We ran r²SCAN+D3(BJ) on Zr3HfO8 (P1, #1) (remark: doubtful: it includes the strain energy of another functional's geometry) and found that its energy of mixing from HfO2 and ZrO2 in the P21/c structure is 0.443 meV/atom.